Calculations on C9H8N2O7 in Fdd2 with r2SCAN+rVV10 yield a field gradient Vzz (N) of 12.4 ×10²¹ V/m², a field gradient's asymmetry (N) of 0.85, a quadrupole coupling size (N) of 6.14 MHz and a highest NQR line (N) of 5.91 MHz.

Calculations on iron orthogermanate in I41/a, tetragonal with r2SCAN+U yield a mean electron effective mass of 0.38 electron masses.

Calculations on EuCoTeO6 in P-31c, trigonal with r2SCAN+U yield a volume of 12.3 Å³ per atom.

With DFT (r2SCAN), we obtain for La2Ni3RhGa4 in P-4m2, tetragonal a shear modulus of 34.6 GPa, a Young's modulus of 94.0 GPa, a Poisson ratio of 0.36, a density of 7.88 g/cm³, a hydrostatic bulk modulus of 112 GPa and a universal anisotropy index of 0.56.

Calculations on Ca3FeCl8 in C222, orthorhombic with hybrid DFT (HSE06) yield a calculated band gap of 3.98 eV.

With r2SCAN+rVV10 shifted to the HSE06 gap, we obtain for BiTe2 in C2/m a refractive index at long wavelengths of 4.56, an electronic permittivity of 20.8, a refractive index at 589 nm of 5.07, a birefringence at long wavelengths of 0.924, a birefringence at 589 nm of 1.511 and an onset of direct absorption at 1 per μm of 0.74 eV.

Calculations on Ta6Nb2Au in C2/m, monoclinic with DFT (r2SCAN) yield a width of hyperbolic range of 0.00 eV and a mean interband ε2 from 800 to 2500 nm of 71.

With DFT (r2SCAN), we obtain for Hf3ZrCo in Cmmm a formation energy of -0.09 eV per atom.

Calculations on RhPt2Ge3 in R-3c, rhombohedral with DFT (r2SCAN) yield an electrons per atom (filled shells, Rh 4d) of 8.4, a band centre from the Fermi level (filled shells, Rh 4d) of -2.92 eV, an electrons per atom (filled shells, Pt 5d) of 8.9, a band centre from the Fermi level (filled shells, Pt 5d) of -4.25 eV, an electrons per atom (filled shells, Ge 4s) of 1.5 and a band centre from the Fermi level (filled shells, Ge 4s) of -9.23 eV.

With r2SCAN+U, we obtain for Mg2ScMoO6 in P1, triclinic a volume of 10.9 Å³ per atom.

Calculations on Ni2CuAl2 in C2/c, monoclinic with DFT (r2SCAN) yield a calculated band gap of 0.00 eV.

Calculations on RhIr3Ga4 in P4/mmm, tetragonal with DFT (r2SCAN) yield a plasma frequency of 4.99 eV, a rms Fermi velocity of 6.35 ×10⁵ m/s, a resistivity times mean free path of 16.1 ×10⁻¹⁶ Ω m², a lowest plasma frequency of 4.88 eV, a highest plasma frequency of 5.04 eV and a resistivity times mean free path along best axis of 15.3 ×10⁻¹⁶ Ω m².

With r2SCAN shifted to the HSE06 gap, we obtain for Li3GaP2 in Ibam, orthorhombic a calculated onset above band gap of 1.32 eV, an onset of direct absorption at 10 per μm of 2.86 eV, a direct absorption at 589 nm of 0.56 per μm and an efficiency of an ideal solar cell 0.5 μm thick by direct absorption of 7.8 %.

In experiments on Ti2(SO4)3 (R-3), the density is 2.8 g/cm³. With r2SCAN+U, we obtain for titanium(III) sulfate in P-1, triclinic a shear modulus of 26.1 GPa, a Young's modulus of 64.5 GPa, a Poisson ratio of 0.24, a density of 2.74 g/cm³, a hydrostatic bulk modulus of 39.2 GPa and a universal anisotropy index of 1.6.

Calculations on Ca2CuZn2P3 in P63/mmc, hexagonal with DFT (r2SCAN) yield a mean electron effective mass of 0.54 electron masses.

Calculations on La2Y2Co in C2/m, monoclinic with DFT (r2SCAN) yield a magnetisation of 0.028 T and a spin polarisation at Fermi level of -4 %.